Calculated properties

| compound | space group | case | method | E_vac − E_VBM [eV] |
|---|---|---|---|---|
| (100) AlCsTe2 surface | #140 | 13.5 Å thin film | hybrid DFT (HSE06) | 5.72 |
| (110) RhTiAs surface | #216 | 8.2 Å thin film | DFT (LDA) | 4.44 |